First-principles data

rev-vdW-DF2//r2SCAN+rVV10 run on H-covered Si(001)-(2×1) with unrebonded SB step edges, apart from the reacting sites, reaction SiCl4(g) → SiCl3* + Cl* (dissociative adsorption) at two neighbouring atoms of a step's edge (bare Si and bare Si), 4.73 nm² slab cell (remark: not checked against measurements) finished: adsorption energy before reaction (negative if bound) = -0.38 eV, overall reaction energy, from the separated reactants to the product = -2.24 eV
ωB97M-V//r2SCAN+rVV10 run on alpha-cristobalite SiO2 (101) surface, single silanol coverage 4.9 /nm², reaction O-H* + SiMe(OMe)3 → O-SiMe(OMe)2* + MeOH (first ligand exchange), 1.63 nm² slab cell (remark: not checked against measurements) finished: adsorption energy before reaction (negative if bound) = -1.08 eV, ΔE_rxn from the separated reactants to the separated products = -0.73 eV, energy of the separated products relative to the separated reactants, at the best site found = -0.83 eV, energy of reaction from isolated reactants to adsorbed products, before any product desorbs = -1.08 eV, E_des of the gaseous product = 0.35 eV